compound & symmetry & case & theory & result \\
\hline
TiRuIrAl & F-43m & (110) surface, 10.7 Å film & DFT (r2SCAN) & nearest-neighbor distance averaged over all atoms 2.571 Å; geometric slab thickness excluding atomic radii 8.791 Å; shortest interatomic contact 2.490 Å \\
Si$_{3}$C (11$\bar{2}$0) surface & P$\bar{6}$m2, hexagonal & 5.1 Å thick film & DFT-PBEsol & vacuum work function 5.0 eV \\
ordered PbS$_{0.5}$Se$_{0.25}$Te$_{0.25}$ & P$\bar{1}$, triclinic & As-for-Te substitution (AsTe), 1/4 substitution & DFT (r2SCAN) & ΔE$_{sub}$ 1.4 eV \\
ScRh$_{4}$Ga$_{3}$ & R$\bar{3}$m, rhombohedral & neutral Sc antisite on the Rh site (ScRh) (14-fold site), supercell of 32 atoms & DFT (r2SCAN) & density of states within about 0.4 eV of the Fermi energy 0.359 states/eV per atom \\